DFT results

formula & system & method & remark & E_bind to an adjacent Ni vacancy (> 0 for attraction) [eV] \\
\hline
Ta_Ni in a-Ni50Ta50 & averaged over sites & PBEsol on r2SCAN geometries & not checked against measurements; a learned potential made the glass; only 2 sites gave a value; sites were chosen for an easy hop of the host's atom & 0.24 \\